Computed values

CaMnCoP2 [I-4m2, #119] was studied in r2SCAN, where its volume-normalized absorption cross section of a small nanosphere in water (400–700 nm) equals 18 μm²/μm³ and its volume-normalized absorption cross section of a small nanosphere in water (700–1350 nm) equals 6.9 μm²/μm³. Within r²SCAN+rVV10, PtSn5Se4 [I4/mmm, #139] is found to have a volume-normalized absorption cross section of a small nanosphere in water (400–700 nm) of 13 μm²/μm³ and a volume-normalized absorption cross section of a small nanosphere in water (700–1350 nm) of 3.6 μm²/μm³. HfZr2Rh2PdAl3 [Amm2, #38] was studied in r2SCAN, where its volume-normalized absorption cross section of a small nanosphere in water (400–700 nm) equals 13 μm²/μm³ and its volume-normalized absorption cross section of a small nanosphere in water (700–1350 nm) equals 4.1 μm²/μm³. YIr6B5 [C2/m, #12] was studied in r2SCAN, where its volume-normalized absorption cross section of a small nanosphere in water (400–700 nm) equals 13 μm²/μm³ and its volume-normalized absorption cross section of a small nanosphere in water (700–1350 nm) equals 4.1 μm²/μm³. La2RuPd [P4/mmm, #123] was studied in r2SCAN, where its volume-normalized absorption cross section of a small nanosphere in water (400–700 nm) equals 14 μm²/μm³ and its volume-normalized absorption cross section of a small nanosphere in water (700–1350 nm) equals 4.8 μm²/μm³. Within r2SCAN, HfNb3C4 [Cmmm, #65] is found to have a volume-normalized absorption cross section of a small nanosphere in water (400–700 nm) of 18 μm²/μm³ and a volume-normalized absorption cross section of a small nanosphere in water (700–1350 nm) of 8.4 μm²/μm³. Within r2SCAN, Mn2Pd8S [P4/mmm, #123] is found to have a volume-normalized absorption cross section of a small nanosphere in water (400–700 nm) of 15 μm²/μm³ and a volume-normalized absorption cross section of a small nanosphere in water (700–1350 nm) of 4.8 μm²/μm³. Within r2SCAN, AgAuZn5 [Imma, #74] is found to have a volume-normalized absorption cross section of a small nanosphere in water (400–700 nm) of 12 μm²/μm³ and a volume-normalized absorption cross section of a small nanosphere in water (700–1350 nm) of 4.3 μm²/μm³. Within r2SCAN, ThAu [Cmcm] is found to have a volume-normalized absorption cross section of a small nanosphere in water (400–700 nm) of 23 μm²/μm³ and a volume-normalized absorption cross section of a small nanosphere in water (700–1350 nm) of 4.9 μm²/μm³. Within r2SCAN, ordered Sc3AsTe0.5S1.5 [C2/m, #12] is found to have a volume-normalized absorption cross section of a small nanosphere in water (400–700 nm) of 16 μm²/μm³ and a volume-normalized absorption cross section of a small nanosphere in water (700–1350 nm) of 17 μm²/μm³. Within r2SCAN, Ca2AgNiN2 [Pmmm, #47] is found to have a volume-normalized absorption cross section of a small nanosphere in water (400–700 nm) of 15 μm²/μm³ and a volume-normalized absorption cross section of a small nanosphere in water (700–1350 nm) of 9.2 μm²/μm³. Within r2SCAN, Pt12ZnGa3 [P4/mmm, #123] is found to have a volume-normalized absorption cross section of a small nanosphere in water (400–700 nm) of 9.8 μm²/μm³ and a volume-normalized absorption cross section of a small nanosphere in water (700–1350 nm) of 4.2 μm²/μm³. CaPtAs [P-6m2, #187] was studied in r2SCAN, where its volume-normalized absorption cross section of a small nanosphere in water (400–700 nm) equals 25 μm²/μm³ and its volume-normalized absorption cross section of a small nanosphere in water (700–1350 nm) equals 6.3 μm²/μm³. Ba5Pd6Ge6 [Im-3m] was studied in r2SCAN, where its volume-normalized absorption cross section of a small nanosphere in water (400–700 nm) equals 15 μm²/μm³ and its volume-normalized absorption cross section of a small nanosphere in water (700–1350 nm) equals 10 μm²/μm³. Ru2SbTe3 [Pm] was studied in r2SCAN, where its volume-normalized absorption cross section of a small nanosphere in water (400–700 nm) equals 7.2 μm²/μm³ and its volume-normalized absorption cross section of a small nanosphere in water (700–1350 nm) equals 2.5 μm²/μm³. Within r2SCAN, Ca2ZnGe3 [P6_3/mmc, #194] is found to have a volume-normalized absorption cross section of a small nanosphere in water (400–700 nm) of 9.5 μm²/μm³ and a volume-normalized absorption cross section of a small nanosphere in water (700–1350 nm) of 2.1 μm²/μm³.